Crystal; Symmetry; Case; measured; Functional; Remark; ΔHf [eV/atom]
ordered SnS0.5Se0.5; Fd-3m, cubic; -; -; DFT (PBE); -; -0.42
CoGeH3; Cmcm, orthorhombic; -; -; DFT-LDA; -; 0.06
Er2Ni3Si5; Ibam, orthorhombic; -; -; DFT (PBE); -; -0.78
ferroelectric orthorhombic hafnium dioxide; -; -; HfO2 (phase not stated): formation enthalpy = -1140 kJ/mol, or -3.94 eV/atom (298 K); DFT (PBE); -; -3.52
Sr2ZrTiO6; Pmm2, orthorhombic; -; -; DFT (PBE); -; -3.21
Hf2PtS2Se4; P3m1; -; -; DFT-LDA; doubtful: it includes the strain energy of another functional's geometry; -1.13
rhombohedral barium titanium oxide; R3m, rhombohedral; -; BaTiO3 (P4mm): formation enthalpy = -1659.8 kJ/mol (298 K); DFT (PBEsol); -; -3.22
calcium acetylide; P-1, triclinic; started as P-1 (form 2); CaC2 (C11, I4/mmm): formation enthalpy = -59.8 kJ/mol (298 K); DFT (PBEsol); -; 0.07
AgInCuSn; Pm; -; -; PET-OMat-S (machine-learned potential); -; 0.05
Ga2ZrWO8; Amm2, orthorhombic; -; -; DFT (PBE); -; -2.13
YLuH6O6; P-6, hexagonal; -; -; MACE-MPA-0 (machine-learned potential); -; -2.11
KTlCl2; P-3m1; -; -; DFT (PBE); -; -1.72
WSiC2; P3m1, trigonal; -; -; DFT (PBEsol); -; 0.22
ordered Sb2Se1.5Te1.5; -; free-standing 2D crystal; -; PET-OMAD-S (machine-learned potential); -; -0.18
TiMoC2; P4/mmm, tetragonal; -; -; DFT-LDA; doubtful: it includes the strain energy of another functional's geometry; -0.52
GeTiO4; Cmmm; -; -; DFT (PBEsol); doubtful: it includes the strain energy of another functional's geometry; -2.42
K2Ca2AsSb; P4mm, tetragonal; -; -; DFT-LDA; -; -0.87
MgAu2PbSn2; R3m; -; -; r2SCAN meta-GGA; -; -0.25
WHf3S8; Imm2, orthorhombic; -; -; PBE+D3(BJ); -; -1.27
Sb2STe2; Cm, monoclinic; -; -; rev-vdW-DF2; -; -0.14
ordered Nb0.5Ta0.5N; P-6m2, hexagonal; -; -; DFT (PBEsol); -; -1.37
PtZnSn8; C222, orthorhombic; -; -; DFT (PBEsol); doubtful: it includes the strain energy of another functional's geometry; -0.14
InGa3AlSb5; Imm2, orthorhombic; -; -; r2SCAN meta-GGA; doubtful: it includes the strain energy of another functional's geometry; -0.21
Au4C3; R-3m, rhombohedral; -; -; DFT (PBE); -; 1.64
TiW; R-3m, rhombohedral; -; -; r2SCAN meta-GGA; -; 0.29
Zn8S2Se3Te3; Pm; -; -; DFT-LDA; doubtful: it includes the strain energy of another functional's geometry; -0.53
zinc germanium nitride; P2_1/c, monoclinic; -; -; PET-OMat-S (machine-learned potential); -; -0.18
cubic perovskite yttrium orthoaluminate; Pm-3m, cubic; -; YAlO3 (perovskite, Pnma): formation enthalpy = -1813.4 kJ/mol (298 K); SCAN; doubtful: it includes the strain energy of another functional's geometry; -3.64
TiSiO4; F-43m; -; -; PW91; doubtful: it includes the strain energy of another functional's geometry; -2.95
LiInPI; R3m, rhombohedral; -; -; DFT-LDA; doubtful: it includes the strain energy of another functional's geometry; -0.67
Sr2NbTiO6; P4/mmm, tetragonal; -; -; rSCAN; doubtful: it includes the strain energy of another functional's geometry; -3.34
FeBN2; P-6m2, hexagonal; -; -; DFT-LDA; doubtful: it relaxed to a cell whose proportions differ from the given one's by over 8%; -0.38